Calculated properties

DFT-r2SCAN gives a Ga atom (bonded to 5 O; 2.77 Å from the defect) at interstitial H (charge -1; as a hydroxyl; nearest metals Ga at 2.5 Å, Zn at 2.7 Å, Ga at 2.8 Å, Zn at 2.9 Å and In at 2.9 Å) in amorphous phase of In-Ga-Zn-O with 1:3:6 cation stoichiometry (remark: such values missed their lab check; a learned potential made the glass; metals trap two of the electrons, and in HSE06 such forms are almost never as stable as charge +1; includes a lasting rearrangement of the glass) a gallium-71 quadrupolar coupling C_Q of 24.0 MHz and an EFG tensor asymmetry of 0.53.
LAK + Landauer transport predicts that the Σ21 (111) twist grain boundary in fcc Ag (remark: the same calculation in r2SCAN missed its lab check) has an areal resistance of 0.0831 fΩ m², a mean electron reflection probability of 6.73 % and an areal Landauer conductance of 0.8095 ×10¹⁵ S/m².
HSE06 on r2SCAN geometries gives Zn2SnO4 (P4122) with Ga on 12.5% of the Zn sites (3.1×10²¹ cm⁻³) (periodic array of neutral dopants, site beside 6 O, at the undoped r2SCAN lattice, site symmetry 2, no spin-orbit coupling) (remark: not checked against measurements; another form is close in energy, and other methods may prefer it) a band velocity renormalization v/v_undoped at the Fermi surface (corrected for Brillouin-zone folding) of 1.04, a spectral weight of the unfolded band at the Fermi surface of 98 %, a relative Ga weight in the band's Fermi-surface states of 3.0 % and a contribution of the replaced host atom to the band at the Fermi surface before doping of 1.8 %.
DFT-PBEsol gives Li-P co-doped h-BN-like AlN (12.5% Li, 12.5% P of cation sites), constrained to be planar (fully relaxed Al₃₆Li₆P₆N₄₈ supercell, one special quasi-random structure) (remark: not checked against measurements) an energy referenced to the wurtzite polymorph of 128.5 meV per formula unit.
DFT-r2SCAN gives crystalline Si₃Ge (P-4m2) with 3.8×10²⁰ cm⁻³ of Bi impurities at 1.04% Si-site occupancy (chemically ordered alloy, neutral supercell dopants, site coordinated by 2 Si + 2 Ge, host r2SCAN lattice constants, mm2 site symmetry, SOC neglected) (remark: not checked against measurements; another form is close in energy, and other methods may prefer it) a number of conduction-band electrons per donor of 1.
HSE06 on r2SCAN geometries predicts that Ga on As's site at the As core of the Lomer edge dislocation in GaAs (F-43m) (Burgers vector 1/2⟨110⟩, line along ⟨110⟩, glide plane (001), core structure: 5/7 ring, one defect per 16.0 Å of line) (remark: the same calculation in r2SCAN missed its lab check in Si; may be much too strong, as the cell's other dislocations add to the shear; includes the potential of a charged line, which depends on the cell; the crystal between the cell's cores is strongly sheared) has a binding energy to the dislocation (positive = attractive) at a Fermi level 0.28 eV above the VBM of 1.08 eV and a binding energy to the dislocation (positive = attractive) at a Fermi level 0.69 eV above the VBM of 1.54 eV.
PBEsol at r2SCAN's lattice gives Mg on Hf's site next to N on O's site in HfO2 (Pca21) (charge +2, at a 3-fold site of O, C1 symmetry, local vibrational mode: the highest of 2) (remark: its lab check passed, but had no case like this) a harmonic vibrational wavenumber of 1115 cm⁻¹.
r2SCAN+rVV10 gives the etch step *TiF3 + *F → TiF4(g) (the Ti is an adatom, and takes F from the terrace) on Ti(0001) with 7.6 F per nm² on its terrace (1.19 nm² cell) (remark: not checked against measurements; a higher saddle may lie on the way; r2SCAN+rVV10's magnetism here may be an artefact) an activation energy of 0.87 eV, a reverse activation barrier relative to the adsorbed products of 0.39 eV and an overall barrier including desorption (largest rise from any state to a later one) of 4.45 eV.
r2SCAN + T-matrix and Boltzmann transport predicts that a Pt interstitial defect (Ptᵢ) in diamond-cubic Ge (Fd-3m) (charge state 0, 1×10²⁰ defects per cm³) (remark: this method missed its lab check) has a lattice thermal conductivity κ_L at 300 K for a boundary mean free path of 20 nm of 6.23 W/m·K, a lattice thermal conductivity κ_L at 300 K for a boundary mean free path of 100 nm of 10.9 W/m·K and a lattice thermal conductivity κ_L at 300 K for a boundary mean free path of 1000 nm of 16.1 W/m·K.
DFT-r2SCAN predicts that an O atom (of a hydroxyl; neighbours In at 2.25 Å (which has 6 O), In at 2.25 Å (6 O), In at 2.63 Å (6 O); H at 0.972 Å; 0.97 Å from the defect) at interstitial H (charge +1; as a hydroxyl; nearest metals Ga at 2.5 Å, In at 2.5 Å, In at 2.6 Å, In at 2.6 Å and In at 3.1 Å) in amorphous indium gallium oxide with an atomic In:Ga ratio of 3:1 (remark: such values missed their lab check; a learned potential made the glass) has an electric quadrupole coupling constant C_Q of the O-17 nucleus of -5.77 MHz and an EFG tensor asymmetry of 0.43.
r2SCAN-D4//ωB97X-D3(BJ) predicts that the gas-phase dissociative ionization e⁻ + MnCp(CO)2(PF3) → MnCp(CO)(PF3)⁺ + CO + 2 e⁻ (remark: not checked against measurements; the double hybrid and the other functionals disagree; a ground state's spin is unsure) has a thermodynamic threshold energy at 0 K of 9.59 eV.
DFT-r2SCAN gives Au at the Σ11 (113)[1-10] symmetric tilt grain boundary in fcc Cu (one solute atom per 0.85 nm²) (remark: not checked against measurements) a free surface segregation energy E_seg (bulk Cu substitutional reference, most stable site on either fracture surface, exothermic negative) of -0.65 eV.
DFT-HSE06 predicts that monoclinic (P21/c) ZrO2 with La on 6.25% of the cation sites and Cl on 3.12% of the anion sites (stress-free, one quasi-random Zr30La2O62Cl2 cell) (remark: not checked against measurements) has a theoretical band gap (counting any defect levels) of 5.16 eV.
r2SCAN+rVV10 gives the band of the twist of SiH2 bonded to Ge and Si (mixed with the rock of SiH3 bonded to Si; one mode per cell) at the reacting site after the step Si2H6(g) → Si2H5* + H* (at two bonded surface atoms (bare Si and bare Ge)) on Si(110) covered with hydrogen except at the reacting site (slab model with a cell area of 1.3 nm²) (remark: not checked against measurements; the product may have lower forms) an integrated IR absorption intensity per cell, polarised along the surface normal of 1.0 km/mol.
LDA on r2SCAN+rVV10 geometries predicts that the 180° domain wall on (100) in polar orthorhombic (Pca21) ZrO₂ (polar layers offset by ½ cell, tetragonal pattern unchanged, biaxial strain +1% in the plane normal to the polar axis) (remark: not checked against measurements) has a barrier for rigid one-step wall motion, O staying in its cation tetrahedron of 20.7 mJ/m².
DFT (LDA) predicts that polar orthorhombic (Pca21) ZrO2 with Y on 6.25% of the cation sites and V on 6.25% of the cation sites (stress-free, one quasi-random Zr28Y2V2O64 cell) (remark: not checked against measurements) has a lattice parameter a of 5.234 angstrom, a cell length b of 5.012 angstrom and a lattice constant c of 5.044 angstrom.
r2SCAN+rVV10 predicts that a short-circuited ZrB₂(0001)/Ga₀.₆₇Sc₀.₃₃N(0001)/ZrB₂(0001) capacitor with a wurtzite film and Zr-terminated electrodes (film of 8 cation planes, ordered alloy, rarer cation arranged in zigzag chains, ZrB₂ in the AlB₂ structure strained in-plane to the film, one polarization domain) (remark: not checked against measurements; an interface reacted; carriers spilled into the film in r2SCAN+rVV10, so barriers and fields reflect a pinned band edge, not the interface) has an out-of-plane electric field E_z inside the film (negative if antiparallel to P) of 11.0 MV/cm.
LC-ωPBE-D3(BJ)/SMD//B3LYP-D4 gives Si–N bond rupture upon HF attack on the silicon nitride model compound Si(OH)₃-NHSiH₃ in aqueous media (4 extra explicit H2O, [etchant] = 1 M, associative pathway) (remark: this method missed its lab check; ωB97M-V's Si-N barriers are far below those from measured etch rates) a free energy of activation ΔG_act (25 °C, max. rise from reactants or any prior minimum) of 56.1 kJ mol⁻¹ and a common logarithm of the transition-state theory (TST) rate per bond per second in 1 molar etchant at 25 °C of 3.0.
binary-encounter-Bethe (BEB) theory on Hartree-Fock orbitals with an ωB97M-V threshold predicts that gaseous CrO2(OH)(OtBu) (name: (tert-butoxo)(hydroxo)dioxochromium) (remark: not checked against measurements; its ionization threshold is unsure) has a total electron-impact ionization cross section at 12 eV of 0.124 Å², a total electron-impact ionization cross section at 15 eV of 0.756 Å², a total electron-impact ionization cross section at 20 eV of 3.94 Å², a total electron-impact ionization cross section at 30 eV of 9.71 Å², a total electron-impact ionization cross section at 50 eV of 15.4 Å² and a total electron-impact ionization cross section at 70 eV of 17.3 Å².
ωB97M-V//ωB97X-D3(BJ) gives the homogeneous gas reaction in which Hf(CH₃)F₃ and Al(CH₃)₃ swap ligands to yield Hf(CH₃)₂F₂ and Al(CH₃)₂F (remark: not checked against measurements) a ΔH of reaction at 298 K of 24.3 kJ mol⁻¹, a reaction Gibbs energy Δ_rG at 100 °C and 1 bar of 17.1 kJ mol⁻¹, a reaction Gibbs energy Δ_rG at 200 °C and 1 bar of 15.4 kJ mol⁻¹, a reaction Gibbs energy Δ_rG at 300 °C and 1 bar of 13.7 kJ mol⁻¹ and a reaction Gibbs energy Δ_rG at 400 °C and 1 bar of 11.9 kJ mol⁻¹.
DFT-PBEsol predicts that Ar interstitial migration in fluorite CaF₂ (path: the lowest for long-range travel, charge 0) (remark: not checked against measurements) has a migration barrier E_m of 0.98 eV, a volume of migration, defined as +∂E_m/∂p of 3.4 Å^3, a rate of change of the diffusion barrier with equibiaxial tensile strain in the (001) plane, lowest value over orientations of -35 meV/%, a highest slope of migration energy vs. tensile biaxial strain in the (001) plane among hop orientations of -22 meV/%, a lower limit over orientations of the slope of hopping barrier versus tensile strain, uniaxial loading along [110] of -57 meV/% and a maximum strain derivative of the migration barrier over orientations, uniaxial stress along [110] (tensile strain positive) of 46 meV/%.
PBE0-D3(BJ)/SMD//B3LYP-D4 gives peracetic acid (PAA) oxidation of the Si–Si bond of the Si model cluster Si(OH)₃–SiH(SiH₃)₂ in aqueous solution (extra explicit H2O: 3, etchant: 1 mol/L, reaction type: multistep oxidation) (remark: this method missed its lab check) a free energy of activation ΔG_act (25 °C, max. rise from reactants or any prior minimum) of 67.5 kJ mol⁻¹ and a common logarithm of the transition-state theory (TST) rate per bond per second in 1 molar etchant at 25 °C of 1.0.
r2SCAN+rVV10 gives initially bare Rh(111), after adsorbing 12.1 Cl per nm² (0.75 nm² cell) (remark: a rebuilt layer, which a real surface needn't reach; r2SCAN+rVV10's magnetism here may be an artefact) an initial mean Bader charge of surface Rh later bonded to 1 added Cl of -0.05 e, an average Bader charge on surface Rh atoms with 1 added Cl, after surface modification of 0.18 e, an avg. Rh-Rh back bond length, surface before modification, intact bonds, surface Rh with 1 added Cl of 2.668 angstrom and a mean bond distance from surface Rh carrying 1 added Cl to its back-bonded Rh neighbours, intact bonds, after modification of 2.667 angstrom.
r2SCAN on r2SCAN+rVV10 geometries gives a free-standing (11-20) film of 8 cation layers cut from hexagonal (P-3m1) La₂O₃ (Miller indices referred to a 3.9 × 3.9 × 6.1 Å cell, 2 HF adsorbed per 41 Å² surface cell on each side) (remark: not checked against measurements; sensitive to the arrangement of H) an unsigned vacuum potential jump ΔV_vac between opposite faces of 0.01 eV.